Relaxed structures from a DFT study of Co(CO)3(NO) adsorbed on Co/Si-terminated CoSi(100) precovered with 3.4 CO per nm²

They can include metastable forms and reference structures, such as a clean host or a free molecule. Learned potentials proposed many of the starting structures, and made any amorphous part.

A slab (C7Co49NO8Si48), relaxed in rev-vdW-DF2 with the first 48 atoms held:
113
Lattice="12.4992 0 0 -3.1248 9.3744 0 0 0 27.5" pbc="T T F"
Co 0 2.219 6
Co 6.25 2.219 6
Co 3.125 5.344 6
Co 9.374 5.344 6
Co 0 8.469 6
Co 6.25 8.469 6
Si 0.983 0 6.055
Si 7.232 0 6.055
Si 4.107 3.125 6.055
Si 10.357 3.125 6.055
Si 0.983 6.25 6.055
Si 7.232 6.25 6.055
Si 4.687 0.58 6.874
Si 10.937 0.58 6.874
Co 2.468 1.562 6.929
Co 8.718 1.562 6.929
Si 1.562 3.704 6.874
Si 7.812 3.704 6.874
Co -0.657 4.687 6.929
Co 5.593 4.687 6.929
Si -1.562 6.829 6.874
Si 4.687 6.829 6.874
Co 2.468 7.812 6.929
Co 8.718 7.812 6.929
Co 4.687 2.468 8.21
Co 10.937 2.468 8.21
Co 1.562 5.593 8.21
Co 7.812 5.593 8.21
Co -1.562 8.718 8.21
Co 4.687 8.718 8.21
Si 0.58 1.562 8.264
Si 6.829 1.562 8.264
Si 3.704 4.687 8.264
Si 9.954 4.687 8.264
Si 0.58 7.812 8.264
Si 6.829 7.812 8.264
Co 5.344 0 9.138
Co 11.594 0 9.138
Si 3.125 0.983 9.084
Si 9.374 0.983 9.084
Co 2.219 3.125 9.138
Co 8.469 3.125 9.138
Si 0 4.107 9.084
Si 6.25 4.107 9.084
Co -0.906 6.25 9.138
Co 5.344 6.25 9.138
Si 3.125 7.232 9.084
Si 9.374 7.232 9.084
Co 0.018 2.211 10.414
Co 6.265 2.222 10.421
Co 9.383 5.334 10.443
Co 3.144 5.351 10.427
Co 0.006 8.469 10.418
Co 6.266 8.46 10.423
Si 0.984 -0.001 10.494
Si 7.238 0.01 10.476
Si 4.111 3.142 10.485
Si 10.367 3.115 10.485
Si 0.991 6.259 10.479
Si 7.239 6.257 10.493
Si 4.698 0.565 11.284
Si 10.948 0.561 11.298
Co 2.462 1.567 11.341
Co 8.727 1.562 11.316
Si 1.582 3.686 11.289
Si 7.826 3.678 11.299
Co -0.644 4.688 11.316
Si -1.56 6.814 11.299
Si 4.695 6.828 11.302
Co 2.463 7.819 11.341
Co 5.587 4.707 11.36
Co 8.728 7.794 11.392
Co 4.688 2.429 12.586
Co 10.99 2.434 12.61
Co 7.748 5.504 12.645
Co 1.601 5.561 12.582
Co -1.514 8.696 12.606
Co 4.707 8.731 12.585
Si 6.843 1.504 12.832
Si 0.612 7.755 12.838
Si 6.819 7.832 12.788
Si 0.599 1.477 12.861
Si 3.713 4.64 12.892
Si 10.067 4.562 12.884
Si 3.194 0.872 13.434
Si 6.199 3.924 13.441
Si 0.077 4.006 13.418
Si 3.189 7.144 13.445
Si 9.41 0.943 13.47
Co 8.393 3.066 13.5
Co -0.843 6.148 13.509
Co 2.215 2.974 13.57
Co 5.339 6.259 13.564
Si 9.487 7.186 13.586
Co 2.24 9.248 13.563
Co 8.475 9.246 13.562
N 8.512 5.827 14.382
O 9.363 4.603 14.574
C 5.689 6.865 15.249
C 5.503 0.056 15.306
C 2.086 3.011 15.319
Co 6.898 5.184 15.315
C -0.746 6.306 15.255
C 8.535 9.368 15.312
C 5.618 4.264 16.072
O 5.59 7.639 16.125
O 5.596 0.196 16.447
O -0.674 6.447 16.398
O 11.709 0.073 16.464
O 1.918 3.023 16.462
O 4.827 3.64 16.63
C 7.824 5.224 16.838
O 8.408 5.246 17.823

A slab (C7Co49NO8Si48), relaxed in rev-vdW-DF2 with the first 48 atoms held:
113
Lattice="12.4992 0 0 -3.1248 9.3744 0 0 0 27.5" pbc="T T F"
Co 0 2.219 6
Co 6.25 2.219 6
Co 3.125 5.344 6
Co 9.374 5.344 6
Co 0 8.469 6
Co 6.25 8.469 6
Si 0.983 0 6.055
Si 7.232 0 6.055
Si 4.107 3.125 6.055
Si 10.357 3.125 6.055
Si 0.983 6.25 6.055
Si 7.232 6.25 6.055
Si 4.687 0.58 6.874
Si 10.937 0.58 6.874
Co 2.468 1.562 6.929
Co 8.718 1.562 6.929
Si 1.562 3.704 6.874
Si 7.812 3.704 6.874
Co -0.657 4.687 6.929
Co 5.593 4.687 6.929
Si -1.562 6.829 6.874
Si 4.687 6.829 6.874
Co 2.468 7.812 6.929
Co 8.718 7.812 6.929
Co 4.687 2.468 8.21
Co 10.937 2.468 8.21
Co 1.562 5.593 8.21
Co 7.812 5.593 8.21
Co -1.562 8.718 8.21
Co 4.687 8.718 8.21
Si 0.58 1.562 8.264
Si 6.829 1.562 8.264
Si 3.704 4.687 8.264
Si 9.954 4.687 8.264
Si 0.58 7.812 8.264
Si 6.829 7.812 8.264
Co 5.344 0 9.138
Co 11.594 0 9.138
Si 3.125 0.983 9.084
Si 9.374 0.983 9.084
Co 2.219 3.125 9.138
Co 8.469 3.125 9.138
Si 0 4.107 9.084
Si 6.25 4.107 9.084
Co -0.906 6.25 9.138
Co 5.344 6.25 9.138
Si 3.125 7.232 9.084
Si 9.374 7.232 9.084
Co 0.016 2.222 10.417
Co 6.259 2.218 10.419
Co 3.119 5.351 10.432
Co 9.396 5.35 10.423
Co 0.015 8.458 10.432
Co 6.258 8.469 10.414
Si 0.991 0.005 10.486
Si 4.108 3.123 10.482
Si 10.36 3.135 10.48
Si 0.98 6.255 10.512
Si 7.245 6.259 10.478
Si 4.104 9.371 10.497
Si 10.951 0.547 11.285
Si 4.687 0.569 11.303
Co 2.466 1.569 11.32
Co 8.701 1.561 11.343
Si 1.551 3.7 11.312
Si 7.838 3.688 11.283
Co 5.611 4.693 11.306
Si -1.535 6.811 11.316
Si 4.702 6.821 11.288
Co 8.721 7.81 11.337
Co -0.658 4.68 11.374
Co 2.478 7.796 11.402
Co 10.924 2.395 12.563
Co 4.72 2.463 12.607
Co 7.863 5.559 12.583
Co -1.525 8.722 12.604
Co 4.747 8.689 12.614
Co 1.648 5.573 12.693
Si 6.845 1.493 12.845
Si 3.785 4.636 12.773
Si 0.577 7.84 12.846
Si 0.596 1.498 12.872
Si 9.965 4.612 12.87
Si 6.867 7.746 12.858
Si 9.444 0.866 13.443
Si -0.039 3.863 13.442
Si 6.321 4.005 13.395
Si 9.455 7.124 13.424
Si 3.158 0.988 13.48
Co 2.163 3.119 13.472
Co 5.412 6.114 13.522
Co 2.227 9.297 13.534
Co 8.46 2.974 13.566
Co -0.908 6.186 13.589
Si 3.289 7.206 13.579
Co 8.497 9.221 13.567
N 1.754 5.568 14.537
O 2.593 6.475 15.066
C 5.417 0.067 15.285
C 8.3 3.06 15.312
C 5.546 6.224 15.266
C 8.603 9.269 15.321
C -0.85 6.555 15.373
Co 0.391 4.82 15.49
C -0.748 3.655 16.179
O -1.115 7.228 16.294
O 5.469 0.183 16.432
O 8.115 3.131 16.45
O 5.652 6.321 16.411
O 8.679 9.28 16.472
O 11.062 2.869 16.66
C 1.079 5.219 17.101
O 1.523 5.418 18.137

A slab (C7Co49NO8Si48), relaxed in rev-vdW-DF2 with the first 48 atoms held:
113
Lattice="12.4992 0 0 -3.1248 9.3744 0 0 0 27.5" pbc="T T F"
Co 0 2.219 6
Co 6.25 2.219 6
Co 3.125 5.344 6
Co 9.374 5.344 6
Co 0 8.469 6
Co 6.25 8.469 6
Si 0.983 0 6.055
Si 7.232 0 6.055
Si 4.107 3.125 6.055
Si 10.357 3.125 6.055
Si 0.983 6.25 6.055
Si 7.232 6.25 6.055
Si 4.687 0.58 6.874
Si 10.937 0.58 6.874
Co 2.468 1.562 6.929
Co 8.718 1.562 6.929
Si 1.562 3.704 6.874
Si 7.812 3.704 6.874
Co -0.657 4.687 6.929
Co 5.593 4.687 6.929
Si -1.562 6.829 6.874
Si 4.687 6.829 6.874
Co 2.468 7.812 6.929
Co 8.718 7.812 6.929
Co 4.687 2.468 8.21
Co 10.937 2.468 8.21
Co 1.562 5.593 8.21
Co 7.812 5.593 8.21
Co -1.562 8.718 8.21
Co 4.687 8.718 8.21
Si 0.58 1.562 8.264
Si 6.829 1.562 8.264
Si 3.704 4.687 8.264
Si 9.954 4.687 8.264
Si 0.58 7.812 8.264
Si 6.829 7.812 8.264
Co 5.344 0 9.138
Co 11.594 0 9.138
Si 3.125 0.983 9.084
Si 9.374 0.983 9.084
Co 2.219 3.125 9.138
Co 8.469 3.125 9.138
Si 0 4.107 9.084
Si 6.25 4.107 9.084
Co -0.906 6.25 9.138
Co 5.344 6.25 9.138
Si 3.125 7.232 9.084
Si 9.374 7.232 9.084
Co 0.017 2.221 10.411
Co 6.269 2.234 10.42
Co 3.147 5.35 10.411
Co 9.378 5.366 10.407
Co 0.002 8.47 10.417
Co 6.27 8.462 10.419
Si 7.24 0.01 10.469
Si 4.115 3.141 10.486
Si 10.36 3.155 10.503
Si 0.969 6.24 10.495
Si 7.239 6.252 10.513
Si -2.139 9.371 10.492
Si 10.956 0.545 11.282
Si 4.702 0.581 11.272
Co 8.71 1.547 11.331
Co 2.468 1.583 11.343
Si 1.58 3.695 11.274
Si 7.872 3.67 11.303
Si 4.698 6.829 11.282
Co 2.468 7.826 11.312
Co -0.674 4.659 11.413
Co 5.569 4.716 11.358
Si -1.585 6.78 11.367
Co 8.728 7.796 11.415
Co 4.712 2.434 12.599
Co 10.99 2.402 12.558
Co 7.728 5.434 12.632
Co 1.625 5.548 12.581
Co 4.713 8.691 12.571
Co -1.488 8.78 12.605
Si 0.636 7.825 12.748
Si 6.832 1.482 12.848
Si 0.59 1.52 12.875
Si 3.72 4.621 12.89
Si 6.839 7.741 12.862
Si 9.455 0.816 13.402
Si 3.211 0.896 13.447
Si 6.198 3.958 13.438
Co -0.761 6.35 13.447
Si 3.149 7.135 13.401
Si 0.184 4.005 13.492
Si 10.173 4.438 13.478
Co 8.542 2.857 13.574
Co 2.25 2.995 13.597
Co 5.284 6.189 13.572
Si 9.605 7.309 13.626
Co 2.247 9.251 13.562
Co 8.466 9.27 13.585
N 9.007 5.682 14.032
O -0.994 4.635 14.604
Co 7.655 4.764 15.118
C 5.505 0.003 15.311
C 11.733 0.143 15.318
C 8.783 2.889 15.35
C 2.35 3.111 15.344
C 5.151 6.56 15.282
C 6.403 3.932 16.044
O 9.183 2.548 16.395
O 5.003 6.886 16.384
O 5.61 0.106 16.455
O 11.844 0.325 16.452
O 2.402 3.21 16.493
C 8.114 5.762 16.51
O 5.633 3.406 16.72
O 8.386 6.415 17.414

A slab (C7Co49NO8Si48), relaxed in rev-vdW-DF2 with the first 48 atoms held:
113
Lattice="12.4992 0 0 -3.1248 9.3744 0 0 0 27.5" pbc="T T F"
Co 0 2.219 6
Co 6.25 2.219 6
Co 3.125 5.344 6
Co 9.374 5.344 6
Co 0 8.469 6
Co 6.25 8.469 6
Si 0.983 0 6.055
Si 7.232 0 6.055
Si 4.107 3.125 6.055
Si 10.357 3.125 6.055
Si 0.983 6.25 6.055
Si 7.232 6.25 6.055
Si 4.687 0.58 6.874
Si 10.937 0.58 6.874
Co 2.468 1.562 6.929
Co 8.718 1.562 6.929
Si 1.562 3.704 6.874
Si 7.812 3.704 6.874
Co -0.657 4.687 6.929
Co 5.593 4.687 6.929
Si -1.562 6.829 6.874
Si 4.687 6.829 6.874
Co 2.468 7.812 6.929
Co 8.718 7.812 6.929
Co 4.687 2.468 8.21
Co 10.937 2.468 8.21
Co 1.562 5.593 8.21
Co 7.812 5.593 8.21
Co -1.562 8.718 8.21
Co 4.687 8.718 8.21
Si 0.58 1.562 8.264
Si 6.829 1.562 8.264
Si 3.704 4.687 8.264
Si 9.954 4.687 8.264
Si 0.58 7.812 8.264
Si 6.829 7.812 8.264
Co 5.344 0 9.138
Co 11.594 0 9.138
Si 3.125 0.983 9.084
Si 9.374 0.983 9.084
Co 2.219 3.125 9.138
Co 8.469 3.125 9.138
Si 0 4.107 9.084
Si 6.25 4.107 9.084
Co -0.906 6.25 9.138
Co 5.344 6.25 9.138
Si 3.125 7.232 9.084
Si 9.374 7.232 9.084
Co 0.018 2.211 10.415
Co 6.265 2.222 10.421
Co 9.383 5.334 10.443
Co 3.144 5.351 10.427
Co 0.006 8.469 10.418
Co 6.266 8.46 10.423
Si 0.984 -0.001 10.494
Si 7.238 0.01 10.476
Si 4.111 3.141 10.485
Si 10.368 3.115 10.486
Si 0.991 6.259 10.479
Si 7.239 6.257 10.493
Si 4.698 0.565 11.285
Si 10.948 0.561 11.298
Co 2.462 1.568 11.341
Co 8.727 1.562 11.316
Si 1.582 3.687 11.289
Si 7.826 3.678 11.3
Co -0.644 4.688 11.316
Si -1.56 6.814 11.299
Si 4.695 6.828 11.302
Co 2.463 7.819 11.341
Co 5.587 4.707 11.36
Co 8.729 7.794 11.392
Co 4.688 2.429 12.586
Co 10.99 2.433 12.61
Co 7.748 5.504 12.645
Co 1.601 5.561 12.582
Co -1.513 8.696 12.606
Co 4.707 8.731 12.585
Si 6.843 1.504 12.832
Si 0.612 7.756 12.838
Si 6.819 7.831 12.789
Si 0.6 1.477 12.863
Si 3.713 4.64 12.892
Si 10.067 4.561 12.886
Si 3.194 0.873 13.435
Si 6.199 3.925 13.442
Si 0.078 4.005 13.418
Si 3.189 7.144 13.444
Si 9.41 0.943 13.47
Co 8.393 3.065 13.5
Co -0.843 6.148 13.509
Co 2.216 2.976 13.57
Co 5.338 6.257 13.562
Si 9.488 7.187 13.585
Co 2.24 9.248 13.563
Co 8.474 9.246 13.562
N 8.513 5.828 14.38
O 9.363 4.605 14.575
C 5.503 0.053 15.306
C 2.095 3.023 15.32
Co 6.902 5.188 15.317
C -0.745 6.306 15.255
C 5.686 6.857 15.252
C 8.534 9.369 15.312
C 5.638 4.247 16.078
O 5.578 7.631 16.127
O 5.598 0.193 16.448
O -0.675 6.446 16.399
O 11.709 0.077 16.463
O 1.937 3.046 16.463
O 4.86 3.608 16.637
C 7.823 5.267 16.841
O 8.409 5.324 17.824

A slab (C7Co49NO8Si48), relaxed in rev-vdW-DF2 with the first 48 atoms held:
113
Lattice="12.4992 0 0 -3.1248 9.3744 0 0 0 27.5" pbc="T T F"
Co 0 2.219 6
Co 6.25 2.219 6
Co 3.125 5.344 6
Co 9.374 5.344 6
Co 0 8.469 6
Co 6.25 8.469 6
Si 0.983 0 6.055
Si 7.232 0 6.055
Si 4.107 3.125 6.055
Si 10.357 3.125 6.055
Si 0.983 6.25 6.055
Si 7.232 6.25 6.055
Si 4.687 0.58 6.874
Si 10.937 0.58 6.874
Co 2.468 1.562 6.929
Co 8.718 1.562 6.929
Si 1.562 3.704 6.874
Si 7.812 3.704 6.874
Co -0.657 4.687 6.929
Co 5.593 4.687 6.929
Si -1.562 6.829 6.874
Si 4.687 6.829 6.874
Co 2.468 7.812 6.929
Co 8.718 7.812 6.929
Co 4.687 2.468 8.21
Co 10.937 2.468 8.21
Co 1.562 5.593 8.21
Co 7.812 5.593 8.21
Co -1.562 8.718 8.21
Co 4.687 8.718 8.21
Si 0.58 1.562 8.264
Si 6.829 1.562 8.264
Si 3.704 4.687 8.264
Si 9.954 4.687 8.264
Si 0.58 7.812 8.264
Si 6.829 7.812 8.264
Co 5.344 0 9.138
Co 11.594 0 9.138
Si 3.125 0.983 9.084
Si 9.374 0.983 9.084
Co 2.219 3.125 9.138
Co 8.469 3.125 9.138
Si 0 4.107 9.084
Si 6.25 4.107 9.084
Co -0.906 6.25 9.138
Co 5.344 6.25 9.138
Si 3.125 7.232 9.084
Si 9.374 7.232 9.084
Co 0.016 2.221 10.416
Co 6.259 2.218 10.419
Co 9.396 5.35 10.423
Co 3.119 5.351 10.432
Co 0.015 8.458 10.432
Co 6.258 8.469 10.414
Si 0.991 0.005 10.486
Si 4.108 3.123 10.483
Si 10.36 3.134 10.48
Si 0.98 6.254 10.512
Si 7.245 6.259 10.477
Si 4.104 9.372 10.498
Si 10.951 0.546 11.285
Si 4.687 0.569 11.304
Co 2.466 1.568 11.321
Co 8.701 1.561 11.343
Si 1.551 3.7 11.312
Si 7.837 3.688 11.282
Co 5.611 4.692 11.306
Si -1.534 6.81 11.316
Si 4.702 6.821 11.289
Co 8.722 7.809 11.336
Co -0.658 4.679 11.373
Co 2.478 7.796 11.403
Co 10.925 2.392 12.562
Co 4.72 2.462 12.607
Co 7.862 5.559 12.582
Co -1.525 8.72 12.605
Co 4.747 8.688 12.615
Co 1.647 5.572 12.693
Si 6.846 1.494 12.848
Si 3.785 4.636 12.774
Si 0.576 7.839 12.848
Si 0.596 1.495 12.876
Si 9.965 4.611 12.866
Si 6.865 7.745 12.855
Si 9.443 0.867 13.444
Si -0.039 3.861 13.439
Si 6.322 4.003 13.396
Si 9.455 7.122 13.42
Si 3.158 0.987 13.481
Co 2.164 3.118 13.472
Co 5.411 6.113 13.522
Co 2.227 9.297 13.534
Co 8.463 2.977 13.565
Co -0.909 6.18 13.59
Si 3.288 7.205 13.58
Co 8.494 9.216 13.568
N 1.753 5.567 14.537
O 2.591 6.475 15.066
C 5.42 0.069 15.285
C 8.33 3.097 15.312
C 5.543 6.221 15.267
C 8.578 9.232 15.324
C -0.873 6.529 15.377
Co 0.396 4.809 15.488
C -0.719 3.619 16.174
O -1.16 7.183 16.306
O 5.473 0.187 16.432
O 5.646 6.315 16.412
O 8.172 3.199 16.451
O 8.632 9.213 16.476
O 11.112 2.813 16.651
C 1.072 5.223 17.1
O 1.507 5.433 18.139

A slab (C7Co49NO8Si48), relaxed in rev-vdW-DF2 with the first 48 atoms held:
113
Lattice="12.4992 0 0 -3.1248 9.3744 0 0 0 27.5" pbc="T T F"
Co 0 2.219 6
Co 6.25 2.219 6
Co 3.125 5.344 6
Co 9.374 5.344 6
Co 0 8.469 6
Co 6.25 8.469 6
Si 0.983 0 6.055
Si 7.232 0 6.055
Si 4.107 3.125 6.055
Si 10.357 3.125 6.055
Si 0.983 6.25 6.055
Si 7.232 6.25 6.055
Si 4.687 0.58 6.874
Si 10.937 0.58 6.874
Co 2.468 1.562 6.929
Co 8.718 1.562 6.929
Si 1.562 3.704 6.874
Si 7.812 3.704 6.874
Co -0.657 4.687 6.929
Co 5.593 4.687 6.929
Si -1.562 6.829 6.874
Si 4.687 6.829 6.874
Co 2.468 7.812 6.929
Co 8.718 7.812 6.929
Co 4.687 2.468 8.21
Co 10.937 2.468 8.21
Co 1.562 5.593 8.21
Co 7.812 5.593 8.21
Co -1.562 8.718 8.21
Co 4.687 8.718 8.21
Si 0.58 1.562 8.264
Si 6.829 1.562 8.264
Si 3.704 4.687 8.264
Si 9.954 4.687 8.264
Si 0.58 7.812 8.264
Si 6.829 7.812 8.264
Co 5.344 0 9.138
Co 11.594 0 9.138
Si 3.125 0.983 9.084
Si 9.374 0.983 9.084
Co 2.219 3.125 9.138
Co 8.469 3.125 9.138
Si 0 4.107 9.084
Si 6.25 4.107 9.084
Co -0.906 6.25 9.138
Co 5.344 6.25 9.138
Si 3.125 7.232 9.084
Si 9.374 7.232 9.084
Co 0.012 2.23 10.43
Co 6.265 2.227 10.433
Co 3.137 5.346 10.422
Co 9.385 5.348 10.424
Co 0.012 8.459 10.411
Co 6.261 8.46 10.413
Si 0.983 0 10.482
Si 7.234 0 10.489
Si 4.113 3.127 10.492
Si 10.36 3.134 10.495
Si 0.985 6.254 10.498
Si 7.235 6.256 10.502
Si 4.695 0.568 11.302
Si 10.939 0.57 11.301
Co 2.483 1.53 11.289
Co 8.73 1.527 11.302
Si 1.575 3.691 11.299
Si 7.831 3.687 11.303
Si -1.551 6.82 11.296
Si 4.709 6.817 11.296
Co 2.465 7.821 11.337
Co 8.708 7.825 11.346
Co -0.657 4.695 11.364
Co 5.596 4.687 11.355
Co 4.719 2.449 12.61
Co 10.966 2.457 12.605
Co 1.613 5.594 12.616
Co 7.859 5.592 12.62
Co -1.511 8.703 12.588
Co 4.741 8.692 12.601
Si 0.605 1.525 12.823
Si 3.725 4.622 12.847
Si 6.856 1.502 12.87
Si 9.98 4.633 12.877
Si 0.596 7.768 12.868
Si 6.852 7.76 12.92
Si 3.183 0.923 13.434
Si 9.446 0.916 13.442
Co 2.2 3.045 13.412
Co 8.457 3.038 13.422
Si 3.198 7.152 13.424
Si 9.447 7.163 13.441
Si 0.1 4.018 13.474
Si 6.355 3.999 13.454
Co -0.895 6.145 13.563
Co 5.338 6.108 13.567
Co 2.244 9.246 13.56
Co 8.519 9.278 13.552
C 11.935 0.284 15.235
C 5.472 0.016 15.307
C 5.192 5.948 15.304
C -0.819 6.244 15.312
O 12.186 0.606 16.317
O 8.513 4.659 16.416
O 5.027 5.79 16.439
O 5.547 0.122 16.454
O -0.77 6.336 16.463
O 6.141 8.695 16.902
C 8.346 5.569 17.104
C 6.91 8.004 17.407
Co 8.148 6.972 18.197
N 9.549 7.759 18.586
O -1.967 8.325 18.82
C 7.195 6.248 19.541
O 6.595 5.795 20.409

A slab (C7Co49NO8Si48), relaxed in rev-vdW-DF2 with the first 48 atoms held:
113
Lattice="12.4992 0 0 -3.1248 9.3744 0 0 0 27.5" pbc="T T F"
Co 0 2.219 6
Co 6.25 2.219 6
Co 3.125 5.344 6
Co 9.374 5.344 6
Co 0 8.469 6
Co 6.25 8.469 6
Si 0.983 0 6.055
Si 7.232 0 6.055
Si 4.107 3.125 6.055
Si 10.357 3.125 6.055
Si 0.983 6.25 6.055
Si 7.232 6.25 6.055
Si 4.687 0.58 6.874
Si 10.937 0.58 6.874
Co 2.468 1.562 6.929
Co 8.718 1.562 6.929
Si 1.562 3.704 6.874
Si 7.812 3.704 6.874
Co -0.657 4.687 6.929
Co 5.593 4.687 6.929
Si -1.562 6.829 6.874
Si 4.687 6.829 6.874
Co 2.468 7.812 6.929
Co 8.718 7.812 6.929
Co 4.687 2.468 8.21
Co 10.937 2.468 8.21
Co 1.562 5.593 8.21
Co 7.812 5.593 8.21
Co -1.562 8.718 8.21
Co 4.687 8.718 8.21
Si 0.58 1.562 8.264
Si 6.829 1.562 8.264
Si 3.704 4.687 8.264
Si 9.954 4.687 8.264
Si 0.58 7.812 8.264
Si 6.829 7.812 8.264
Co 5.344 0 9.138
Co 11.594 0 9.138
Si 3.125 0.983 9.084
Si 9.374 0.983 9.084
Co 2.219 3.125 9.138
Co 8.469 3.125 9.138
Si 0 4.107 9.084
Si 6.25 4.107 9.084
Co -0.906 6.25 9.138
Co 5.344 6.25 9.138
Si 3.125 7.232 9.084
Si 9.374 7.232 9.084
Co 0.016 2.222 10.417
Co 6.259 2.218 10.419
Co 9.396 5.35 10.423
Co 3.119 5.351 10.432
Co 0.015 8.458 10.432
Co 6.258 8.469 10.414
Si 0.991 0.005 10.486
Si 4.108 3.123 10.482
Si 10.36 3.135 10.48
Si 0.98 6.254 10.512
Si 7.245 6.259 10.477
Si 4.104 9.371 10.497
Si 10.951 0.547 11.285
Si 4.687 0.569 11.303
Co 2.466 1.568 11.32
Co 8.701 1.56 11.343
Si 1.551 3.7 11.312
Si 7.837 3.688 11.283
Co 5.611 4.693 11.306
Si -1.535 6.81 11.316
Si 4.702 6.821 11.289
Co 8.721 7.809 11.336
Co -0.658 4.679 11.373
Co 2.478 7.796 11.402
Co 10.925 2.394 12.562
Co 4.72 2.462 12.607
Co 7.863 5.559 12.583
Co -1.525 8.721 12.604
Co 4.747 8.689 12.614
Co 1.647 5.573 12.693
Si 6.845 1.493 12.845
Si 3.785 4.636 12.774
Si 0.577 7.839 12.847
Si 0.596 1.497 12.873
Si 9.965 4.612 12.868
Si 6.866 7.745 12.857
Si 9.444 0.866 13.443
Si -0.039 3.862 13.441
Si 6.321 4.004 13.396
Si 9.455 7.123 13.422
Si 3.158 0.987 13.48
Co 2.163 3.118 13.472
Co 5.411 6.114 13.522
Co 2.227 9.297 13.534
Co 8.461 2.975 13.565
Co -0.909 6.183 13.589
Si 3.289 7.205 13.579
Co 8.496 9.219 13.567
N 1.754 5.568 14.537
O 2.592 6.475 15.066
C 5.419 0.069 15.285
C 8.311 3.072 15.312
C 5.544 6.223 15.266
C 8.594 9.255 15.322
C -0.859 6.544 15.375
Co 0.392 4.816 15.489
C -0.736 3.641 16.177
O -1.134 7.21 16.298
O 5.472 0.186 16.432
O 5.648 6.318 16.412
O 8.135 3.151 16.451
O 8.662 9.256 16.473
O 11.082 2.847 16.657
C 1.075 5.222 17.101
O 1.515 5.426 18.138

A slab (C7Co49NO8Si48), relaxed in rev-vdW-DF2 with the first 48 atoms held:
113
Lattice="12.4992 0 0 -3.1248 9.3744 0 0 0 30" pbc="T T F"
Co 0 2.219 6
Co 6.25 2.219 6
Co 3.125 5.344 6
Co 9.374 5.344 6
Co 0 8.469 6
Co 6.25 8.469 6
Si 0.983 0 6.055
Si 7.232 0 6.055
Si 4.107 3.125 6.055
Si 10.357 3.125 6.055
Si 0.983 6.25 6.055
Si 7.232 6.25 6.055
Si 4.687 0.58 6.874
Si 10.937 0.58 6.874
Co 2.468 1.562 6.929
Co 8.718 1.562 6.929
Si 1.562 3.704 6.874
Si 7.812 3.704 6.874
Co -0.657 4.687 6.929
Co 5.593 4.687 6.929
Si -1.562 6.829 6.874
Si 4.687 6.829 6.874
Co 2.468 7.812 6.929
Co 8.718 7.812 6.929
Co 4.687 2.468 8.21
Co 10.937 2.468 8.21
Co 1.562 5.593 8.21
Co 7.812 5.593 8.21
Co -1.562 8.718 8.21
Co 4.687 8.718 8.21
Si 0.58 1.562 8.264
Si 6.829 1.562 8.264
Si 3.704 4.687 8.264
Si 9.954 4.687 8.264
Si 0.58 7.812 8.264
Si 6.829 7.812 8.264
Co 5.344 0 9.139
Co 11.594 0 9.139
Si 3.125 0.983 9.084
Si 9.374 0.983 9.084
Co 2.219 3.125 9.139
Co 8.469 3.125 9.139
Si 0 4.107 9.084
Si 6.25 4.107 9.084
Co -0.906 6.25 9.139
Co 5.344 6.25 9.139
Si 3.125 7.232 9.084
Si 9.374 7.232 9.084
Co 0.013 2.23 10.432
Co 6.262 2.23 10.432
Co 3.138 5.347 10.423
Co 9.387 5.347 10.423
Co 0.012 8.46 10.413
Co 6.261 8.46 10.413
Si 0.983 0.004 10.484
Si 7.233 0.003 10.485
Si 4.112 3.132 10.499
Si 10.361 3.132 10.5
Si 0.987 6.251 10.499
Si 7.236 6.251 10.499
Si 4.694 0.57 11.302
Si 10.944 0.569 11.303
Co 2.479 1.531 11.295
Co 8.729 1.53 11.295
Si 1.577 3.687 11.305
Si 7.827 3.687 11.304
Si -1.545 6.819 11.293
Si 4.705 6.819 11.293
Co 2.465 7.821 11.34
Co 8.715 7.82 11.339
Co -0.656 4.692 11.367
Co 5.594 4.692 11.366
Co 4.718 2.449 12.614
Co 10.968 2.449 12.615
Co 1.619 5.591 12.616
Co 7.869 5.59 12.615
Co -1.514 8.705 12.592
Co 4.736 8.703 12.593
Si 0.601 1.51 12.869
Si 6.851 1.509 12.867
Si 3.737 4.628 12.884
Si 9.987 4.627 12.886
Si 0.598 7.767 12.864
Si 6.848 7.766 12.865
Si 3.182 0.922 13.433
Si 9.433 0.921 13.435
Co 2.203 3.045 13.418
Co 8.452 3.044 13.417
Si 3.209 7.148 13.431
Si 9.46 7.148 13.428
Si 0.104 4.018 13.476
Si 6.353 4.015 13.474
Co -0.884 6.145 13.559
Co 5.365 6.142 13.559
Co 2.245 9.242 13.563
Co 8.494 9.241 13.561
C 5.454 0.022 15.306
C -0.775 6.288 15.306
C 5.461 6.262 15.307
C 8.575 9.372 15.31
O -0.69 6.422 16.45
O 5.512 0.139 16.455
O 11.755 0.088 16.459
O 5.535 6.373 16.455
O 2.39 5.879 17.565
N 2.749 6.565 18.433
O 5.546 9.212 18.506
C 4.677 8.609 18.958
Co 3.289 7.646 19.558
C 2.108 8.92 20.011
O 4.461 0.359 20.26
C 3.855 7.061 21.165
O 4.211 6.675 22.187
